Ba₂TiS₄ (P2₁/c); r2SCAN+rVV10; minimum titanium–sulfur bond distance d_min 2.24 angstrom; minimum barium–sulfur bond distance d_min 3.08 angstrom